Calculated properties

rev-vdW-DF2 predicts that an ordered monolayer of the thiol C2H6S (R-SH → RS* + H*, R = ethyl, H* on a surface anion) on (001) face of bare monoclinic WO3 (packing density 1.84 molecules/nm², 1 per supercell) (remark: protons moved, so the layer isn't quite the equation's product) has a mean number of bonds to the surface of 1 per molecule and a bond length from the molecule's S to the surface's W of 2.80 Å.
HISS predicts that nitrogen substituting for oxygen in amorphous indium gallium zinc oxide (In:Ga:Zn = 1:1:4) (O site, pre-defect bonds 1.84/1.88 Å to Ga and 2.02/2.25 Å to Zn, EF = EC, vs. ½N2 and ½O2) (remark: a learned potential made the glass; not checked against measurements, and a related check on crystals missed; a single hole may be bound too weakly; one site in one model) has a formation energy (charge 0) of 4.66 eV.